Simulation summary

compound	space group	method	remark	formation energy [eV/atom]
Mg6SnAl intermetallic	P4/mmm	PBEsol+D3(BJ)	doubtful: it includes the strain energy of another functional's geometry	-0.1